Task: estimate the PET-MAD-S 1.6 (machine-learned potential) result for the (010) surface of TiCoSi (Pnma) (3.7 Å film).
Answer: surface energy 2.59 J m⁻²

Q: What does PET-OMAD-S (machine-learned potential) give for the (10-10) surface of ScIn2Al3N6 (P31m) (4.9 Å film)?
A: The surface energy is 1.65 J m⁻².

Q: What does DFT-PBE give for the (001) surface of scheelite-type BaWO4 (I41/a) (12.9 Å film)?
A: The surface energy is 0.33 J m⁻².

Q: What does rigid-ion Morse (force field) give for the (001) surface of MgSiO3 (C2/m) (11.1 Å film)?
A: The surface energy is 1.60 J m⁻².

Q: What does MACE-MPA-0 (machine-learned potential) give for a (100)-oriented dicobalt silicide surface (Pnma) (thickness t = 7.2 Å)?
A: The surface energy is 2.33 J m⁻².

Task: estimate the SevenNet-0 (machine-learned potential) result for a (110)-oriented CoPtAuCu surface (Pmm2) (thickness t = 6.7 Å).
Answer: surface energy 1.39 J m⁻²

Q: What does DFT-PBEsol give for a (001)-oriented tetragonal tungsten disilicide surface (thickness t = 7.8 Å)?
A: The surface energy is 2.74 J m⁻².

Task: estimate the DFT-r2SCAN result for a (110)-oriented zircon-type thorium silicate surface (thickness t = 10.1 Å).
Answer: surface energy 1.25 J m⁻²

Q: What does PET-OMAD-S (machine-learned potential) give for the (11-20) surface of LaY (R3m) (5.5 Å film)?
A: The surface energy is 0.80 J m⁻².

Q: What does DFT-PBEsol give for the (100) surface of Co3Al8 (C2/m) (12.1 Å film) (remark: doubtful: it includes the strain energy of another functional's geometry)?
A: The surface energy is 1.16 J m⁻².

Q: What does revPBE give for a (100)-oriented Hf4AuCu surface (C2/m) (thickness t = 17.2 Å) (remark: doubtful: it includes the strain energy of another functional's geometry)?
A: The surface energy is 2.79 J m⁻².

Q: What does DFT-PBE give for a (010)-oriented Fe5Ni surface (Cmmm) (thickness t = 6.0 Å)?
A: The surface energy is 2.46 J m⁻².

Task: estimate the DFT-PBEsol result for a (001)-oriented pyrite iron(II) disulfide surface (Pa-3) (thickness t = 10.7 Å) (remark: doubtful).
Answer: surface energy 1.37 J m⁻²

Q: What does DFT-PBEsol give for the (11-20) surface of Cs4CdAsP (R3m) (12.4 Å film)?
A: The surface energy is 0.21 J m⁻².

Task: estimate the optB86b-vdW result for a (0001)-oriented D019 Zr3Al surface (thickness t = 5.0 Å) (remark: doubtful: it includes the strain energy of another functional's geometry).
Answer: surface energy 1.87 J m⁻²

Q: What does SCAN give for a (11-20)-oriented ScAlN2 surface (R-3m) (thickness t = 4.6 Å) (remark: doubtful: it includes the strain energy of another functional's geometry)?
A: The surface energy is 3.25 J m⁻².

Task: estimate the DFT-PBE result for a (11-20)-oriented SnGe2SeTe2 surface (P3m1) (thickness t = 4.2 Å).
Answer: surface energy 0.17 J m⁻²

Task: estimate the DFT-PBE result for a (110)-oriented NbRuCoAl surface (P4mm) (thickness t = 6.5 Å) (remark: doubtful: it includes the strain energy of another functional's geometry).
Answer: surface energy 1.78 J m⁻²

Task: estimate the AM05 result for a (010)-oriented GaAl2As2P surface (Cm) (thickness t = 10.0 Å) (remark: doubtful: it includes the strain energy of another functional's geometry).
Answer: surface energy 0.74 J m⁻²

Q: What does DFT-PBE give for a (11-20)-oriented Ga2CO surface (P3m1) (thickness t = 6.7 Å)?
A: The surface energy is 1.03 J m⁻².

Q: What does DFT-PBEsol give for the (001) surface of Ni3Sn4 (C2/m) (15.0 Å film)?
A: The surface energy is 1.08 J m⁻².

Q: What does DFT-PBEsol give for a (11-20)-oriented PbSb2O6-type calcium metaantimonate surface (P-31m) (thickness t = 7.9 Å)?
A: The surface energy is 1.37 J m⁻².

Task: estimate the DFT-PBE result for the (10-10) surface of TiO (P-62m) (7.1 Å film) (remark: doubtful: it includes the strain energy of another functional's geometry).
Answer: surface energy 1.96 J m⁻²

In experiments on Co (Fm-3m), the mean surface energy is 1.95 J/m² (solid at melting point).
Q: What does DFT-PBEsol give for a (001)-oriented β-cobalt surface (thickness t = 8.8 Å)?
A: The surface energy is 2.93 J m⁻².

Q: What does DFT-PBE give for a (110)-oriented AuPdZn2 surface (Fm-3m) (thickness t = 4.4 Å)?
A: The surface energy is 0.90 J m⁻².

Q: What does DFT-r2SCAN give for the (110) surface of Mo5As4 (I4/m) (6.8 Å film) (remark: doubtful: it includes the strain energy of another functional's geometry)?
A: The surface energy is 1.18 J m⁻².

Task: estimate the SevenNet-l3i5 (machine-learned potential) result for a (11-20)-oriented Ti2OS2 surface (P-6m2) (thickness t = 5.0 Å).
Answer: surface energy 1.03 J m⁻²

Task: estimate the DFT-PBEsol result for a (11-20)-oriented AgIn surface (P-6m2) (thickness t = 4.8 Å).
Answer: surface energy 0.73 J m⁻²

Q: What does PET-OMat-S (machine-learned potential) give for a (11-20)-oriented ZnSnAsSb surface (R3m) (thickness t = 4.3 Å)?
A: The surface energy is 0.37 J m⁻².

Q: What does DFT-PBE give for the (100) surface of CoCrSi2 (P21) (9.1 Å film)?
A: The surface energy is 2.45 J m⁻².

Task: estimate the DFT-PBEsol result for a (11-20)-oriented RbKCl2 surface (R-3m) (thickness t = 11.3 Å).
Answer: surface energy 0.25 J m⁻²

In experiments on W (Im-3m), the mean surface energy is 2.9 J/m².
Task: estimate the r2SCAN+rVV10 result for the (111) surface of W (Im-3m) (3.6 Å film) (remark: doubtful: it includes the strain energy of another functional's geometry).
Answer: surface energy 4.05 J m⁻²